Within r²SCAN shifted to the HSE06 gap, Cs$_4$BaP$_6$O$_{18}$ in P31c is found to have a refractive index n (λ → ∞) of 1.56, an optical dielectric constant of 2.43, a refractive index at 589 nm of 1.57, a static electronic birefringence of 0.020, a birefringence value (Δn) at λ = 589 nm of 0.021 and an Abbe number (ν$_d$) of 76.
Sr$_3$Ir$_2$Sb$_3$ in Cmcm was studied in r²SCAN+rVV10, where its reflectivity at 450 nm equals 36 %, its reflectivity at 550 nm equals 39 %, its reflectivity at 633 nm equals 39 % and its reflectivity at 650 nm equals 40 %.
Within r²SCAN, Y2ScNi in Pnma is found to have a net spin moment of 0.00 μ_B/atom.
Within r²SCAN, TbDySi$_2$O$_7$ in C2 (remark: 4f levels left out) is found to have a ΔE$_{hull}$ of 2 meV/atom and a ρ of 5.65 g/cm3.
LaCrMnC$_2$ in I$\bar{4}$m2 was studied in r²SCAN, where its ⟨V$_{Bader}$⟩(La) equals 20.2 Å³, its ⟨V$_{Bader}$⟩(Cr) equals 9.2 Å³, its ⟨V$_{Bader}$⟩(Mn) equals 9.8 Å³ and its ⟨V$_{Bader}$⟩(C) equals 13.3 Å³.
Nd3Si2S8I in C2/c was studied in r²SCAN (remark: 4f levels left out), where its calculated smallest valence-to-conduction band separation at the same k-point equals 2.98 eV, its calculated E$_g$ (with SOC) equals 2.88 eV and its calculated E$_g$^dir (with SOC) equals 2.90 eV.
Within r²SCAN, Sr$_{11}$In$_3$Al$_4$ in Fm$\bar{3}$m is found to have a formation energy from the elements of -0.34 eV per atom.
Within r²SCAN+rVV10, C$_{12}$H$_{11}$AgF$_3$N$_3$O$_3$S$_2$ in P$\bar{1}$ is found to have a N 2p orbital occupancy per atom of 3.6, an occupied N 2p band center relative to the valence band maximum of -4.69 eV, a H 1s orbital occupancy per atom of 0.7, an occupied H 1s band center relative to the valence band maximum of -5.87 eV, a S 3p orbital occupancy per atom of 2.6 and an occupied S 3p band center relative to the valence band maximum of -3.98 eV.